Calculations on the barium-vacancy pair (Ba_{Hf}–V_{O}) in m-HfO2 (charge +1, spin 1/2, on the O site with 3 Hf at a mean 2.08 Å, about C1 symmetry, nucleus: Hf with 7 O at 2.06 to 2.25 Å, 3.39 Å from the atom with the most spin) with DFT-HSE06 (remark: this charge is never the stable one) yield an integrated spin magnetization in the atom's Voronoi volume of -0.002 electrons and an integrated d spin density inside the atomic PAW sphere of -0.002 electrons.
Calculations on a pair made of a vanadium-on-silicon substitution and a vacancy on the carbon sublattice in 4H-SiC (4H polytype, charge 0, spin 1/2, on the hexagonal site of C and the hexagonal site of Si, about Cs symmetry, nucleus: Si with 4 C at 1.87 to 1.90 Å, 3.13 Å from the atom with the most spin, mean of 4 alike) with PBEsol on HSE06 geometries yield an integrated spin magnetization in the atom's Voronoi volume of 0.006 electrons.
With PBEsol on HSE06 geometries, we obtain for a gallium-on-phosphorus antisite (Ga_{P}) in GaP (charge -1, spin 1/2, about Cs symmetry, nucleus: Ga with 1 Ga at 2.35 Å and 3 P at 2.37 to 2.38 Å, 2.35 Å from the atom with the most spin) an integrated spin magnetization in the atom's Voronoi volume of 0.006 electrons.
With PBEsol on HSE06 geometries, we obtain for the tungsten-vacancy pair (W_{Hf}–V_{Hf}) in HfZrO4 (Pc) (polar orthorhombic phase, Hf and Zr in alternate (001) planes, charge -3, spin 1/2, about C1 symmetry, nucleus: Zr with 7 O at 2.03 to 2.26 Å, 3.42 Å from the atom with the most spin) an integrated spin magnetization in the atom's Voronoi volume of 0.015 electrons.
Calculations on the sulfur-tin pair (S_{Si}–Sn_{Si}) in Si (charge +1, spin 1/2, about C3v symmetry, nucleus: Si with 4 Si at 2.36 Å, 5.85 Å from the atom with the most spin, mean of 3 alike) with DD-PBE0 on HSE06 geometries (remark: probably depends on the cell's size) yield an integrated spin magnetization in the atom's Voronoi volume of 0.005 electrons.
With PBEsol on HSE06 geometries, we obtain for a germanium-on-phosphorus substitution (Ge_{P}) in InP (charge 0, spin 1/2, about C1 symmetry, nucleus: In with 3 P at 2.56 to 2.57 Å and 1 Ge at 2.57 Å, 2.57 Å from the atom with the most spin) (remark: sensitive to the k-mesh) an integrated spin magnetization in the atom's Voronoi volume of 0.002 electrons.
Calculations on interstitial Pt in zinc-blende GaAs (F-43m) (charge +1, spin 1/2, about C1 symmetry, nucleus: Pt with 3 As at 2.36 to 2.62 Å and 3 Ga at 2.43 to 2.73 Å, part of the defect, 2.36 Å from the atom with the most spin) with DFT-HSE06 yield an integrated spin magnetization in the atom's Voronoi volume of 0.169 electrons, a s-projected spin magnetization within the atom's PAW sphere of -0.001 electrons and an integrated d spin density inside the atomic PAW sphere of 0.176 electrons.
With PBEsol on HSE06 geometries, we obtain for the phosphorus-phosphorus pair (P_{Ge}–P_{Si}) in zincblende SiGe (F-43m) (an ordered alloy, charge +1, spin 1/2, about C3v symmetry, nucleus: P with 3 Ge at 2.38 Å and 1 P at 2.68 Å, part of the defect and with the most spin) an integrated spin magnetization in the atom's Voronoi volume of 0.250 electrons.
Calculations on Mn on Hf's site in HfSiO4 (I41/amd) (charge +2, spin 5/2, about Cs symmetry, nucleus: Si with 4 O at 1.60 to 1.64 Å, 3.51 Å from the atom with the most spin) with PBEsol on HSE06 geometries yield an integrated spin magnetization in the atom's Voronoi volume of -0.007 electrons.
Calculations on the iron-beryllium pair (Fe_{Ga}–Be_{i}) in GaN (charge +2, spin 5/2, about Cs symmetry, nucleus: Fe with 4 N at 1.95 to 2.10 Å, part of the defect and with the most spin) with r2SCAN on HSE06 geometries yield an integrated spin magnetization in the atom's Voronoi volume of 4.001 electrons.
With DFT-HSE06, we obtain for an yttrium-on-lanthanum substitution (Y_{La}) in A-La2O3 (charge +1, spin 1/2, about C1 symmetry, nucleus: La with 7 O at 2.30 to 2.85 Å, 2.85 Å from the atom with the most spin) an integrated spin magnetization in the atom's Voronoi volume of 0.002 electrons, an atomic p spin population ρp (PAW sphere) of 0.003 electrons, an integrated d spin density inside the atomic PAW sphere of -0.002 electrons and a f-orbital spin population in the atom's PAW sphere of 0.001 electrons.
With DFT-HSE06, we obtain for the calcium-yttrium pair (Ca_{Al}–Y_{Al}) in AlN (charge +1, spin 1, about Cs symmetry, nucleus: Y with 5 N at 2.13 to 2.96 Å, part of the defect, 4.67 Å from the atom with the most spin) an integrated spin magnetization in the atom's Voronoi volume of 0.000 electrons and an atomic p spin population ρp (PAW sphere) of 0.001 electrons.